Calculated properties

Task: estimate the r²SCAN result for a (001)-oriented rocksalt ZrN surface (20.5 Å slab).
Answer: work function 2.07 eV
As measured, ZrN (Fm-3m) has a work function of 3.9 eV.